Simulation summary

At the HSE06 level, As1 Nb1 P5 Ta2 V3 [Cm, no. 8] (remark: doubtful: it includes the strain energy of another functional's geometry) shows an alloy formation enthalpy from the Cm parent compounds Ta₂Nb₄AsP₅ and Ta₂V₄AsP₅ of 5.171 meV per atom.